First-principles data

| Crystal | Symmetry | System | Method | Remark | Result |
|---|---|---|---|---|---|
| YSc5AlN7 | R3m | - | r2SCAN | - | formation energy from the elements -2.0 eV atom⁻¹ |
| SnHfZr | P4/nmm | - | r2SCAN | - | intrinsic resistivity at 300 K 43 μΩ cm |
| GaPdZr2 | P4/mmm | - | HSE06 | doubtful: it includes the strain energy of another functional's geometry | formation energy from the elements -0.6 eV atom⁻¹ |
| Ga2ZnCa | Cmcm | - | SevenNet-0 (machine-learned potential) | - | mean atomic volume 20 Å³ per atom |
| OsRuFe2P8 | C2/m | - | HSE06 | - | calculated lowest direct bandgap 1.492 eV |
| V4C2SSe | P-6m2 | - | MACE-MPA-0 (machine-learned potential) | - | single-crystal elastic constant C44 101.7 GPa; νH 0.240; longitudinal wave speed cL in a polycrystal 6.734 km/s; polycrystalline transverse sound velocity 3.937 km/s; elastic-constant Debye temperature TD 576.7 K |
| SnCu2BeSe4 | I-42m | cell parameters taken from BeCu2SnS4 | r2SCAN | - | calculated VBM–CBM gap 0.2 eV |
| AlCuW | Imma | - | PBEsol | - | intrinsic resistivity at 300 K 29 μΩ cm |